{"formula": "AuCuTa", "sg": "P-6m2, hexagonal", "xc": "r2SCAN+rVV10", "electronic DOS in a window of about ±0.2 eV centered on the Fermi energy [states/eV per atom]": 0.299, "mean Fermi velocity ⟨v_F⟩ [10⁵ m/s]": 6.391, "directionally averaged bare plasma frequency [eV]": 4.959, "Drude plasma frequency for light polarized in the basal plane [eV]": 3.085, "c-axis Drude plasma frequency [eV]": 7.398, "ρ_0λ averaged over transport directions [10⁻¹⁶ Ω m²]": 14.75}
{"formula": "CaRh2TlSn", "sg": "I4mm", "case": "at 5 GPa", "xc": "OFR2", "electronic DOS in a window of about ±0.2 eV centered on the Fermi energy [states/eV per atom]": 0.414}
{"formula": "Ga5Ti3", "sg": "Pmmm, orthorhombic", "xc": "DFT (PBEsol)", "electronic DOS in a window of about ±0.2 eV centered on the Fermi energy [states/eV per atom]": 0.513}
{"formula": "YAu5", "sg": "P4/mmm", "xc": "optB88-vdW", "electronic DOS in a window of about ±0.2 eV centered on the Fermi energy [states/eV per atom]": 0.325}
{"formula": "CuGaMo4", "sg": "I422, tetragonal", "xc": "hybrid DFT (HSE06)", "electronic DOS in a window of about ±0.2 eV centered on the Fermi energy [states/eV per atom]": 0.439}
{"formula": "Cu3NiSc4", "sg": "P4/mmm, tetragonal", "xc": "hybrid DFT (HSE06)", "electronic DOS in a window of about ±0.2 eV centered on the Fermi energy [states/eV per atom]": 0.605}
{"formula": "AgCu3Ru2", "sg": "Amm2, orthorhombic", "xc": "DFT (r2SCAN)", "electronic DOS in a window of about ±0.2 eV centered on the Fermi energy [states/eV per atom]": 1.128}
{"formula": "CuPbRh2", "sg": "Fm-3m, cubic", "xc": "DFT (PBEsol)", "electronic DOS in a window of about ±0.2 eV centered on the Fermi energy [states/eV per atom]": 0.401, "mean Fermi velocity ⟨v_F⟩ [10⁵ m/s]": 5.088}
{"formula": "Ta2NbMoC3", "sg": "R3m", "xc": "LDA (VWN)", "electronic DOS in a window of about ±0.2 eV centered on the Fermi energy [states/eV per atom]": 0.448}
{"formula": "Sc2Te", "sg": "I4/mmm, tetragonal", "case": "+3% biaxial strain in the (001) plane, other dimensions held", "xc": "DFT (r2SCAN)", "electronic DOS in a window of about ±0.2 eV centered on the Fermi energy [states/eV per atom]": 1.023, "strain-induced change in total energy [meV atom⁻¹]": 20.24, "avg. in-plane stress (+ = tension) [GPa]": 4.359}
{"formula": "NiSbO2", "sg": "C2221", "xc": "DFT (PBEsol)", "electronic DOS in a window of about ±0.2 eV centered on the Fermi energy [states/eV per atom]": 0.188, "spin polarization ratio near the Fermi energy [%]": -73.16, "polycrystalline shear modulus in the Voigt-Reuss-Hill approximation [GPa]": 35.07, "modulus of elasticity (Hill average) [GPa]": 92.51, "largest local spin magnetic moment μ_spin [μ_B]": 0.919, "VRH Poisson's ratio": 0.319}
{"formula": "Au3Bi2Ge", "sg": "I4/mmm, tetragonal", "xc": "DFT (r2SCAN)", "electronic DOS in a window of about ±0.2 eV centered on the Fermi energy [states/eV per atom]": 0.428}
{"formula": "AlMo6Pt", "sg": "Pm-3, cubic", "xc": "DFT (LDA)", "electronic DOS in a window of about ±0.2 eV centered on the Fermi energy [states/eV per atom]": 0.653}
{"formula": "ordered CaIn0.5Ga0.5N", "sg": "P4mm, tetragonal", "case": "at 3 GPa", "xc": "DFT (PBEsol)", "electronic DOS in a window of about ±0.2 eV centered on the Fermi energy [states/eV per atom]": 0.137}
{"formula": "AsC2Hf4Sn", "sg": "P-6m2, hexagonal", "xc": "rSCAN", "electronic DOS in a window of about ±0.2 eV centered on the Fermi energy [states/eV per atom]": 0.246}
{"formula": "Ti2PtPdGa2", "sg": "P-6m2", "case": "at 16 GPa", "xc": "hybrid DFT (HSE06)", "electronic DOS in a window of about ±0.2 eV centered on the Fermi energy [states/eV per atom]": 0.380}